With PET-MAD-S 1.6 (machine-learned potential), we obtain for lead aluminum sulfide (PbAl2S4) (P4/nbm, tetragonal) a max. Γ phonon freq. (computed cell) of 511.6 cm^-1.

Calculations on K2InGaTe4 (I-4) with SevenNet-0 (machine-learned potential) yield a max. Γ phonon freq. (computed cell) of 183.0 cm^-1.

With SevenNet-0 (machine-learned potential), we obtain for ordered PuAs0.25P0.75 (Pm-3m, cubic) a max. Γ phonon freq. (computed cell) of 184.4 cm^-1 and a PuAs–PuP mixing energy (Fm-3m endmembers as reference) of 42.47 meV atom⁻¹.

Calculations on ordered Hf0.5Ti0.5NiSi (P-4m2, tetragonal) with PBEsol yield a max. Γ phonon freq. (computed cell) of 377.1 cm^-1 and a TiNiSi–HfNiSi mixing energy (F-43m endmembers as reference) of 13.76 meV atom⁻¹.

Calculations on ordered Pt3Al0.5In0.5 (Fm-3m, cubic) with PBEsol yield a max. Γ phonon freq. (computed cell) of 212.0 cm^-1, a Poisson's ratio (Hill) of 0.332, a polycrystalline longitudinal elastic wave velocity v_l of 4.500 km s⁻¹, a speed of sound (shear waves, polycrystal) of 2.257 km s⁻¹ and an elastic-constant Debye temperature T_D of 303.9 K.

With PET-OMat-S (machine-learned potential), we obtain for Au2Ag4InSn3 (Amm2) a max. Γ phonon freq. (computed cell) of 134.8 cm^-1.

Calculations on ordered Mg0.5Cd2.5La4Ge (I4/mmm, tetragonal) with PET-OMAD-S (machine-learned potential) yield a max. Γ phonon freq. (computed cell) of 184.3 cm^-1 and a Mg3La4Ge–Cd3La4Ge mixing energy (P4/mmm endmembers as reference) of -0.402 meV atom⁻¹.

With rigid-ion Morse (force field), we obtain for BaSrZr2O6 (Imm2) a max. Γ phonon freq. (computed cell) of 944.2 cm^-1.

With SevenNet-0 (machine-learned potential), we obtain for Mo3Ga4 (Immm) a max. Γ phonon freq. (computed cell) of 200.7 cm^-1.

Calculations on TlHgInBr3Cl3 (P1, triclinic) with PBEsol (remark: doubtful: two programs disagree under PBEsol) yield a max. Γ phonon freq. (computed cell) of 260.3 cm^-1 and a polycrystalline longitudinal elastic wave velocity v_l of 2.054 km s⁻¹.

Calculations on ordered Ta0.5Nb0.5Te4 (P422, tetragonal) with r2SCAN yield a max. Γ phonon freq. (computed cell) of 215.1 cm^-1.

Calculations on barium yttrium gold telluride (BaYAuTe3) (Cmcm, orthorhombic) with PET-OMat-S (machine-learned potential) yield a max. Γ phonon freq. (computed cell) of 155.2 cm^-1.